bond scission of adsorbed Ta(CH3O)3 that gives Ta(CH3O)2* and CH3O* on the Al-terminated (110) surface of Al3Ta; rev-vdW-DF2; Ta-O distance in the transition state (breaking bond) 3.14 Å; magnitude of the transition state's imaginary frequency (rigid slab) 144 cm-1; net Bader charge on the adsorbate in the transition state -2.00 e; zero-point correction to the forward barrier -0.04 eV
the reaction Ta(CH3O)3(NH3)* → Ta(CH3O)2(NH3)* + CH3O* on N-terminated ε-TaN(10-11); rev-vdW-DF2; Ta-O distance in the transition state (breaking bond) 2.65 Å; magnitude of the transition state's imaginary frequency (rigid slab) 125 cm-1; net Bader charge on the adsorbate in the transition state 0.17 e; zero-point correction to the forward barrier -0.06 eV